Simulation summary

| formula | symmetry | method | remark | result |
|---|---|---|---|---|
| Sc8C3OS3 | #166 | r2SCAN meta-GGA | - | interband ε_2 at 3 eV 7.2; interband ε_2 at 5 eV 7.0 |
| TlMo2O2Cl7 | P-1 | r²SCAN+U+rVV10 | - | principal EFG component V_zz at the Tl site 5.48 ×10²¹ V/m²; asymmetry parameter η of the Tl EFG tensor 0.73 |
| Li2BeSiTe4 | #82 | r²SCAN+rVV10 | - | computed smallest direct band-gap energy E_g,dir 2.20 eV; computed E_g (with SOC) 1.53 eV |
| Rh5IrZn4 | #123 | r2SCAN meta-GGA | - | volume-specific absorption cross-section σ_abs/V of a small sphere in H₂O (400–700 nm) 15 μm²/μm³; volume-specific absorption cross-section σ_abs/V of a small sphere in H₂O (700–1350 nm) 3.5 μm²/μm³ |
| ScMgCu4 | #216 | r2SCAN meta-GGA | - | number of electrons in occupied 3d states per Sc atom 2.1; normalized first moment of the occupied Sc 3d projected density of states about E_F -2.15 eV; number of electrons in occupied 3d states per Cu atom 9.8; normalized first moment of the occupied Cu 3d projected density of states about E_F -3.25 eV |
| Y2ZnGa | P4/mmm | r2SCAN meta-GGA | - | interband ε_2 at 0.5 eV 13; interband ε_2 at 0.75 eV 10; interband ε_2 at 1 eV 15; interband ε_2 at 1.25 eV 28; interband ε_2 at 1.5 eV 34; interband ε_2 at 2 eV 24 |
| Cs2UI6 | #225 | r²SCAN+U | - | mean energy of the filled iodine 5p states measured from the valence band edge -1.22 eV |
| Ti3Ga2Sn | #65 | r2SCAN meta-GGA | metallic, and in good metals electrons carry most of the heat | B/G 1.63; longitudinal sound velocity 5.52 km s⁻¹; v_t 3.21 km s⁻¹; average speed of sound 3.56 km s⁻¹; Debye temperature T_D 414 K; minimum lattice thermal conductivity κ_min 1.0 W/(m K) |
| Y3Ir2In4 | #174 | r2SCAN meta-GGA | - | unscreened Drude plasma frequency ħω_p 3.35 eV; lowest unscreened intraband plasma energy over electric-field directions 2.46 eV; energy of the lowest-lying plasmon 13.26 eV; fraction of incident sunlight absorbed by an opaque specimen 47 %; visible light transmittance of a 10 nm film 22 %; hyperbolic window width 0.00 eV |
| PmDyO2Se | P21/m | r²SCAN shifted to the HSE06 gap | 4f levels left out | direct absorption edge (α = 1 μm⁻¹) 3.85 eV; computed excess of the optical onset over the energy gap 0.30 eV; direct absorption edge (α = 10 μm⁻¹) 4.45 eV; direct contribution to the absorption coefficient at 589 nm 0.00 per μm; ideal PCE at 0.5 μm absorber thickness (direct transitions only) 0.2 % |
| Tl2CdUBr8 | #10 | r²SCAN+U shifted to the HSE06 gap | - | direct absorption edge (α = 1 μm⁻¹) 2.90 eV; computed excess of the optical onset over the energy gap 0.17 eV; direct absorption edge (α = 10 μm⁻¹) 4.40 eV; direct contribution to the absorption coefficient at 589 nm 0.00 per μm; ideal PCE at 0.5 μm absorber thickness (direct transitions only) 4.9 % |
| LaRhBi2 | #129 | r²SCAN+rVV10 | - | normalized first moment of the occupied Bi 6s projected density of states about E_F -11.10 eV; number of electrons in occupied 6p states per Bi atom 3.2; normalized first moment of the occupied Bi 6p projected density of states about E_F -2.85 eV |
| Cs2Th(BO3)2 | #166 | r2SCAN meta-GGA | - | ΔH_f -2.9 eV per atom |
| La2MnPt4Si3 | #115 | r2SCAN meta-GGA | - | maximum spin moment within an atomic sphere 3.85 μ_B |
| RhIrIn2 | #225 | r2SCAN meta-GGA | - | Rh 4d PDOS at E_F (states/eV/Rh atom) 1.02; Ir 5d PDOS at E_F (states/eV/Ir atom) 0.68; In 5s PDOS at E_F (states/eV/In atom) 0.025; In 5p PDOS at E_F (states/eV/In atom) 0.18 |
| Ba6Sn2Ge | #189 | r2SCAN meta-GGA | - | interband ε_2 at 3 eV 11; interband ε_2 at 5 eV 4.1 |